Formula, Functional, Energy from the start [eV]
"Si: the Si(001) surface with 3 F added, structure 29a366", PBEsol, -0.75